First-principles data

An O atom (neighbours Ga at 1.85 Å (which has 4 O), In at 2.18 Å (6 O), In at 2.26 Å (6 O), In at 2.64 Å (4 O); 2.97 Å from the defect) at an O vacancy (charge +1; the missing O was bonded to 2 In and 1 Ga; nearest metals In at 1.9 Å, In at 2.0 Å, Ga at 2.6 Å, Ga at 2.7 Å and In at 3.5 Å) in a-InGaZnO<sub>4</sub> was studied in DFT (r2SCAN) (remark: a learned potential made the glass), where its N<sub>s</sub>↑ − N<sub>s</sub>↓ in the atom's PAW sphere equals 0.004 electrons and its l = 1 projected spin population in the atom's PAW augmentation sphere equals 0.037 electrons.